DFT results

With rev-vdW-DF2, we obtain for WMoSSe3 (space group Pm) an average volume per atom of 19.9 A^3/atom.
With r2SCAN+rVV10, we obtain for FeSnPb2O6 (space group R3) an average volume per atom of 15.3 A^3/atom.